Formula; Case; Method; Calculated VBM–CBM gap [eV]; measured
w-indium nitride; under uniaxial strain of -1% in the [0001] direction; HSEsol; 0.73; unstrained InN (P63mc): band gap 0.7 eV (300 K, direct)